Crystal, Case, Functional, Remark, Result
amorphous SiO2 with 4.1 OH per nm², "band of the bend of OH bonded to Si (mixed with the bend of OH bonded to Ru and Si; the lower in wavenumber of 2 such; one mode per cell) at the reacting site before the step O-H* + O-Ru(EtCp)* → (O)2Ru* + EtCpH (earlier: Ru(EtCp)(dmpd) binds at O-H and loses dmpd as Hdmpd; dmpd = 2,4-dimethylpentadienyl), 1.5 nm² cell", r2SCAN+rVV10, "not checked against measurements; one small patch, and a learned potential made the glass", absolute IR intensity A per cell (E-field perpendicular to the surface) 12 km/mol
hydroxylated (1̄11) surface of monoclinic HfO₂ with 2.3 terminal OH/nm² and 2.3 bridging OH/nm², "band of the C-H stretch of CH2 bonded to Al and C (the lower in wavenumber of 2 such; one mode per cell) at the reacting site after the step O-H* + AlEt3 → O-AlEt2* + C2H6, slab model with a cell area of 1.3 nm²", GGA-PBEsol, "not checked against measurements; the product may have lower forms; rough, from few k-points", IR intensity per cell summed over both in-plane directions 97 km/mol
"Si(100)-(2×1), with one H on each dimer atom", "band of the C-C stretch of CH3 bonded to C (the highest in wavenumber of 3 such; 3 modes per cell) at the reacting site after the step Si-H* + Hf(NEt2)4 → Si-Hf(NEt2)3* + HNEt2, 1.2 nm² cell", GGA-PBEsol, not checked against measurements; the product may have lower forms, absolute IR intensity A per cell (E-field perpendicular to the surface) 1.4 km/mol
"Ru(0001), with a quarter layer of O in hcp hollows (2×2)", "band of the C-H stretch of CH3 bonded to N (the 2nd highest in wavenumber of 3 such; one mode per cell) at the reacting site after the step Ti(NMe2)4 → Ti(NMe2)3* + NMe2*, 1.0 nm² cell", rev-vdW-DF2, not checked against measurements; the product may have lower forms, absolute IR intensity A per cell (E-field perpendicular to the surface) 1.7 km/mol